Computed values

zinc blende ZnSe (F4̄3m, cubic), As_Zn defect / hybrid DFT (HSE06) / closest arsenic–zinc distance, charge state -1 2.48 Å / off-centre displacement of the As atom at charge -1 0.88 Å